Computed values

manganese aluminum germanide (MnAlGe) [Pnma], (100) facet, 12.4 Å film / mBEEF / work function: 4.46 eV
Pd6Cu5Ge [Cmmm], (010) surface, 12.6 Å film / r2SCAN+D3(BJ)-ATM / work function: 4.76 eV
SrNiGe2 [Cmmm], (100) surface, 4.1 Å film / HSEsol (remark: doubtful: the cells may differ in a second way, such as a distortion that only some of them made, so their differences needn't come from the stated change) / work function: 3.33 eV
SrAg2GaS4, film, in (100) orientation,, about 10 Å thick (on the ordered crystal's own axes), with Se for the outermost S / hybrid DFT (HSE06) / work function: 6.28 eV
YbCuSb2, film, in (100) orientation,, about 13 Å thick / DFT (r2SCAN) / work function: 4.08 eV
Co4NiCu2(11-20) surface [R3m], 4.9 Å film / WC / work function: 4.25 eV
CoPt2Ni3(010) surface [Cm], 6.6 Å film / hybrid DFT (HSE06) / work function: 4.43 eV
CsCl-type LaAg [Pm-3m], (110) surface, 15.9 Å film / MS0 / work function: 2.79 eV